Simulation summary

reaction MoH2Cp2(g) + Si2H6(g) → MoSi2(s) + 2 CpH(g) + 3 H2(g)
functional: ωB97M-V with measured sublimation enthalpies and rev-vdW-DF2's formation energy of the solid
remark: this method missed its lab check
change in enthalpy on reaction, ΔH, at 298 K: -2.29 eV